Simulation summary

compound  symmetry  theory  electron effective mass [electron masses]
I$_2$Li$_4$PbSe$_2$  P4/mmm, no. 123  GGA-PBEsol  0.25